Simulation summary

Task: estimate the MACE-MPA-0 (machine-learned potential) result for MgZn2O3 (R3) (+0.8% biaxial strain in the (0001) plane).
Answer: energy relative to the unstrained cell 1.014 meV/atom and mean in-plane stress, positive in tension 1.618 GPa

Q: What does PET-MAD-S 1.6 (machine-learned potential) give for NiRuGe2 (No. 11) ((001) biaxial strain, ε = +1.2%)?
A: The energy relative to the unstrained cell is 3.317 meV/atom and the mean in-plane stress, positive in tension is 3.055 GPa.

Q: What does PET-MAD-S 1.6+D3(BJ) (machine-learned potential) give for β-Mg3As2 ((10-10) biaxial strain, ε = -1%)?
A: The energy relative to the unstrained cell is 1.421 meV/atom and the mean in-plane stress, positive in tension is -1.077 GPa.

Task: estimate the PET-MAD-S 1.6 (machine-learned potential) result for SnCdF6 (No. 148) ((0001) biaxial strain, ε = +1.5%) (remark: doubtful: it relaxed to a cell whose proportions differ from the given one's by over 8%).
Answer: energy relative to the unstrained cell 0.403 meV/atom and mean in-plane stress, positive in tension 0.266 GPa

Q: What does PBE give for GaAlIn2O6 (No. 146) ((0001) biaxial strain, ε = -3%)?
A: The energy relative to the unstrained cell is 26.73 meV/atom and the mean in-plane stress, positive in tension is -13.09 GPa.

Task: estimate the PBE result for LuSc2N3 (Immm) (+2.4% uniaxial strain along [001], other dimensions held) (remark: doubtful).
Answer: energy relative to the unstrained cell 7.886 meV/atom

Q: What does SevenNet-l3i5 (machine-learned potential) give for Ni4CoRu3 (No. 10) (strained +3.38% in shear between [001] and [010])?
A: The energy relative to the unstrained cell is 2.482 meV/atom and the shear stress is 1.961 GPa.

Q: What does PET-OMAD-S (machine-learned potential) give for ordered Hf0.5Zr0.5 (No. 187) ((0001) biaxial strain, ε = -3%)?
A: The energy relative to the unstrained cell is 19.10 meV/atom and the mean in-plane stress, positive in tension is -4.600 GPa.

Q: What does PET-OMat-S (machine-learned potential) give for paraelectric NbLiO3 ((0001) biaxial strain, ε = +3%)?
A: The energy relative to the unstrained cell is 14.35 meV/atom and the mean in-plane stress, positive in tension is 6.592 GPa.

Task: estimate the PW91 result for hexagonal La2O3 (No. 164) ((0001) biaxial strain, ε = +2%).
Answer: energy relative to the unstrained cell 9.056 meV/atom and mean in-plane stress, positive in tension 4.158 GPa

Task: estimate the PET-OMat-S (machine-learned potential) result for gamma-Co2SiO4 ((001) biaxial strain, ε = +1%).
Answer: energy relative to the unstrained cell 1.834 meV/atom and mean in-plane stress, positive in tension 2.874 GPa

Q: What does PET-MAD-S 1.6 (machine-learned potential) give for a nanosheet of B2PN (uniaxial ε = +0.8% along the shortest lattice translation)?
A: The energy relative to the unstrained cell is 0.880 meV/atom and the uniaxial stress, positive in tension is 1.103 N/m.

Task: estimate the PET-OMAD-S+D3(BJ) (machine-learned potential) result for BiLi6KO6 (No. 166) (+1% uniaxial deformation along [1-100]).
Answer: energy relative to the unstrained cell 0.315 meV/atom and uniaxial stress, positive in tension 0.986 GPa

Q: What does PBEsol give for Zn2SiO4 (No. 122) (+3.6% uniaxial deformation along [001])?
A: The energy relative to the unstrained cell is 3.484 meV/atom and the uniaxial stress, positive in tension is 2.842 GPa.

Task: estimate the PET-OMat-S (machine-learned potential) result for VTa2MoO8 (No. 8) ((001) biaxial strain, ε = -1%).
Answer: energy relative to the unstrained cell 2.712 meV/atom and mean in-plane stress, positive in tension -3.178 GPa

Task: estimate the GFN1-xTB (tight binding) result for ordered In0.25Ga0.75P (No. 8) ((100) biaxial strain, ε = +2.4%).
Answer: energy relative to the unstrained cell 11.62 meV/atom and mean in-plane stress, positive in tension 3.244 GPa